Simulation summary

DFT (r2SCAN) predicts that ZnTe6O13 (R-3) has an electron effective mass of 4.20 electron masses.

DFT (r2SCAN) predicts that LiAg3O2 (Ibam) has an electron effective mass of 1.10 electron masses.

r2SCAN+rVV10 predicts that SrTeCl6 (R-3) has an electron effective mass of 1.40 electron masses.

DFT (r2SCAN) predicts that Li4DyY3S8 (R-3m) has an electron effective mass of 0.51 electron masses.

DFT (r2SCAN) predicts that Lu2ZnO4 (C2/m) has an electron effective mass of 0.52 electron masses.

r2SCAN+rVV10 gives ordered K0.5Li0.5BeCl3 (R-3) an electron effective mass of 0.48 electron masses.

DFT (r2SCAN) predicts that BaGaF5 (C2/c) has an electron effective mass of 0.58 electron masses.

r2SCAN+U predicts that MgMn5Ti(PO4)6 (P1) has an electron effective mass of 3.70 electron masses.

DFT (r2SCAN) predicts that RaLa2FeS5 (I4/mcm) has an electron effective mass of 5.60 electron masses.

r2SCAN+U gives Ba3Fe2TiO9 (P63mc) an electron effective mass of 2.10 electron masses.

DFT (r2SCAN) gives Ca2TaN3 (Cmc21) an electron effective mass of 1.40 electron masses.

DFT (r2SCAN) gives Na5Sm4Si4O16F (I-4) an electron effective mass of 0.53 electron masses.

DFT (r2SCAN) predicts that Li2LaIrH8 (P-3) has an electron effective mass of 0.70 electron masses.

r2SCAN+U+rVV10 predicts that Mg2NiCl6 (C2/m) has an electron effective mass of 6.90 electron masses.

r2SCAN+rVV10 gives thiophosphoryl trifluoride (P21/c) an electron effective mass of 0.59 electron masses.

r2SCAN+U gives CaV4O8 (Cm) an electron effective mass of 4.40 electron masses.